DFT results

| Formula | Symmetry | Case | Theory | Remark | Surface energy [J/m2] |
|---|---|---|---|---|---|
| α-cristobalite-like carbon dioxide (100) surface | - | d_slab = 8.2 Å | PBE | - | -0.7 |
| SrCaSi (100) surface | Pnma, No. 62 | d_slab = 8.1 Å | r2SCAN+D4+SOC | doubtful: it includes the strain energy of another functional's geometry | 0.7 |